orthorhombic (Pca2_1) ZrO2(111) ferroelectric capacitor with Ru(0001) electrodes at zero bias, 6 cation planes thick, hcp Ru strained to fit the film, abrupt single-domain model, polarization counted from cubic fluorite, with 1 O removed for each outermost cation at its top interface, polarized away from the top interface; LDA on r2SCAN+rVV10 geometries (remark: not checked against measurements); out-of-plane electric field in the film (negative if it opposes the polarization): 2.4 MV/cm
MoS2 (#194), 2H polytype, [0001] uniaxial tension, all other stress components zero; r2SCAN+rVV10; distance between the Mo-S neighbours that the load stretches most (at 0% tensile strain): 2.404 Å; distance between the Mo-S neighbours that the load stretches most (at 1% tensile strain): 2.404 Å; distance between the Mo-S neighbours that the load stretches most (at 2.5% tensile strain): 2.404 Å; distance between the Mo-S neighbours that the load stretches most (at 5% tensile strain): 2.405 Å; distance between the Mo-S neighbours that the load stretches most (at 7.5% tensile strain): 2.405 Å; distance between the Mo-S neighbours that the load stretches most (at 8.8% tensile strain): 2.405 Å